Simulation summary

- Pt(111)-(2×2) with 0.25 ML of O in fcc sites, surface Pt atom (bonded to 9 Pt, and to N of the adsorbate; 1.1 Å below the adsorbate-free surface's top heavy atom) beside reacted pyridine (split into C5H4N (on O and Pt) and H (on Pt)), θ = 0.94 nm⁻²: PBEsol ΔSCF on r²SCAN+rVV10 geometries (remark: its lab check passed, but had no case like this; other products may be lower) Pt 4f7/2 binding energy (referenced to the Fermi level, calibrated to one measured line) 71.25 eV, Pt 4f7/2 core-level shift with respect to the substrate line 0.19 eV